DFT results

AM05 run on ZrPdAg [I4mm] finished: cell volume per atom = 17 A^3/atom
PBEsol run on Ca2MgN6C6O6 [R-3] finished: calculated band-gap energy = 4.2 eV